VTaMgO₆ in Amm2
functional: PBEsol
remark: doubtful
mean nearest-neighbour (NN) separation for tantalum: 1.739 Å